{"formula": "InB3N4", "sg": "P3m1", "xc": "r²SCAN+SOC", "calculated band gap [eV]": 0.3}
{"formula": "YTe2", "case": "(100) film, about 11 Å thick, with Se for the outermost Te", "xc": "HSE06", "calculated band gap [eV]": 0.0}
{"formula": "cubic PdCu2Al", "sg": "F-43m", "case": "(110) facet, 6.3 Å film", "xc": "vdW-DF-cx", "calculated band gap [eV]": 0.0}
{"formula": "SrScHfPt2", "case": "slab model of the (100) surface, about 9 Å thick, with Au for the outermost Pt", "xc": "HSE06", "calculated band gap [eV]": 0.0}